reactant complex of the gas-phase reaction Si(CH3)3(N(CH3)2) + Si(OH)(OSiH3)3 → Si(CH3)3(OSi(OSiH3)3) + HN(CH3)2, singlet; second reactant: a molecular model of a lone silanol; surface modeled: silica
functional: r2SCAN-D4//ωB97X-D3(BJ)
remark: not checked against measurements
relative enthalpy ΔH at 298 K (isolated reactants taken as zero): -53.9 kJ mol⁻¹

the reactant complex of the gas-phase reaction RuCp2 + C6H5OH → Ru(OC6H5)Cp + CpH, singlet; second reactant: a molecular model of a phenolic hydroxyl; surface modeled: an oxidised carbon mask, or a resist
functional: PBE0-D3(BJ)//ωB97X-D3(BJ)
remark: not checked against measurements
relative enthalpy ΔH at 298 K (isolated reactants taken as zero): -32.4 kJ mol⁻¹